Computed values

1. Cd5Zn3S4Se4 (Cm, no. 8): r2SCAN meta-GGA a-axis lattice constant 27.18 Å, lattice constant b 4.104 Å, cell length c 7.136 Å, mass density 5.036 g cm⁻³, ⟨d_NN⟩ 2.491 Å, angle between the a and c axes of the conventional cell 95.11 degrees